Calculated properties

compound & functional & remark & adsorption energy relative to the gas-phase atom after incorporation into or restructuring of the surface [eV] \\
\hline
a single Mo adatom at a B step (with a triangular microfacet) of Pt(111) & DFT-PBEsol & the same calculation in r2SCAN+rVV10 missed its lab check on metal adatoms; one such structure, met by chance & -7.221 \\